First-principles data

1. TaB(010) (Cmcm)/Ba₂NF(10-11) (R-3m): r2SCAN+rVV10 (remark: this method failed a lab check: work of separation) interfacial work of separation 2.16 J/m^2
2. Cu(001)–PdCoO₂(01−11) interface: r2SCAN+rVV10 (remark: this method failed its lab check) interfacial work of separation 2.26 J/m^2, min(W_sep, 2γ_metal) 2.26 J/m^2, contact angle 83 deg
3. Pt(100) (Fm-3m)/BN(110) (F-43m): r2SCAN+rVV10 (remark: this method failed a lab check: work of separation) interfacial work of separation 1.99 J/m^2
4. BaTiO₃(210) (P4mm) (distorted by relaxation)/Ru(10-10) (P6₃/mmc): r2SCAN+rVV10 (remark: this method missed its lab check) electronic contribution to the film's out-of-plane dielectric constant 5.60
5. AlAs(001) contacted by Pt₃Sn: r²SCAN interfacial energy γ -0.01 J/m^2
6. Sb_Si substitutional impurity at the IrSi(001)∥Si(111) interface, incorporated dose: 0.65x10^14 at/cm2: r²SCAN (remark: the contact is strongly strained; the reference site may not be converged; an idealized interface; this method failed its lab check) dopant segregation energy (interface minus Si bulk) -0.74 eV, dopant energy at the interface relative to that in bulk IrSi -0.59 eV
7. ZnSnP₂(110) (I-42d)/Si₃Ge(112) (P-4m2) [diamond structure (110)], coincidence cell 3: r2SCAN+rVV10 interfacial work of separation 2.59 J/m^2, closest atomic contact across the interface 2.26 Å, interface dipole Δ -0.12 eV
8. bromine in tantalum at 650 K: r²SCAN GB segregation free energy -1.498 eV, segregation energy at the most favorable site -2.533 eV, volume change per solute atom 2.323 Å³
9. Cr(100) (Im-3m)/PbSe(100) (Fm-3m): r2SCAN+rVV10 (remark: this method failed a lab check: work of separation) interfacial work of separation 1.47 J/m^2
10. Al0.5Ga0.5N/Al0.0625Ga0.9375N on GaN(0001): HSE06+SOC (remark: this method failed a lab check: barrier for holes) VBO (first layer relative to the second layer) -0.282 eV
11. GaN/Al₀.₈Be₀.₂O₁.₄ interface: r2SCAN with hybrid band edges (remark: a learned potential made the glass; this method failed a lab check: barrier for electrons) electron tunneling barrier 2.813 eV
12. NiS(11-20) (R3m) deposited on CrN(100) (Fm-3m): r2SCAN+rVV10 with HSE06 band edges (remark: this method failed a lab check: a barrier's change between two metals on one substrate) barrier height Φ_Bn 0.68 eV, barrier height Φ_Bp 0.94 eV